Calculated properties

Compound, Space group, Case, Theory, Remark, Result, experiment
NaYAs₂O₇, "C2, no. 5", -2% axial strain in the [100] direction, DFT-PBEsol, -, static permittivity 11.5, -
Ti₆Ga₂C, "Fm3̄m, no. 225", -, hybrid DFT (HSE06), doubtful, energy of formation -0.52 eV per atom, -
CuZnIn, "F4̄3m, no. 216", -, SG4, -, density of states within about 0.2 eV of the Fermi level 0.328 states/eV per atom; mean Fermi velocity 12.86 10⁵ m/s, -
villiaumite (NaF), -, -3% (111) biaxial strain, DFT-PBEsol, -, "energy relative to the unstrained cell 7.664 meV/atom; mean in-plane stress, positive in tension -3.151 GPa", -
NbS₂, "P6₃/mmc, no. 194", -, rVV10, -, energy of formation -1.16 eV per atom, NbS2 (phase not stated): formation enthalpy = -356 kJ/mol (298.15 K)
TiSn3S6Te2, P3m1, -, HSE06+D3(BJ), -, density of states within about 0.4 eV of the Fermi level 0.145 states/eV per atom, -
Cd₂ScGe, "P4/mmm, no. 123", -, PET-OMat-S (machine-learned potential), -, elastic constant C44 32.06 GPa; Poisson's ratio (Hill average) 0.317; longitudinal speed of sound in a polycrystal 3.844 km/s; transverse speed of sound in a polycrystal 1.992 km/s; elastic Debye temperature 242.6 K, -
titanite-type CaGe2O5, C2/c, "+2% biaxial strain in the (001) plane, other dimensions held", SevenNet-0 (machine-learned potential), -, "energy relative to the unstrained cell 8.170 meV/atom; mean in-plane stress, positive in tension 5.298 GPa", -
Sn2GeSi7, Imm2, -, hybrid DFT (HSE06), -, mean electron mass 0.29 electron masses, -
zinc-blende SiGe, F-43m, +1.5% shear strain between [001] and [110], vdW-DF-cx, -, energy relative to the unstrained cell 1.036 meV/atom; shear stress 1.009 GPa, -
V3Zn6AlGa2, C2/m, -, PET-OMat-S (machine-learned potential), -, volume 14.2 Å³ per atom, -
Ta2Mo2CN3, Pmm2, -, DFT (r2SCAN), -, volume 10.5 Å³ per atom, -
NaCuS, "P6̄m2, no. 187", -, DFT-PBEsol, -, shear modulus (Hill average) 25.92 GPa; Young's modulus (Hill average) 66.80 GPa; elastic constant C11 150.2 GPa; elastic constant C12 72.10 GPa; elastic constant C13 14.30 GPa, -
Fr₂Li₃I₄Br, "C2/m, no. 12", -, DFT (r2SCAN), -, mean electron mass 0.32 electron masses, -
Ga₂AlIn₂Sb₅, "R3m, no. 160", -, PET-OMat-S (machine-learned potential), without LO-TO splitting, top optical phonon 301 cm⁻¹, -
Ga₆AlSb₇, "I4̄m2, no. 119", -, TM, -, theoretical band gap 0.46 eV, -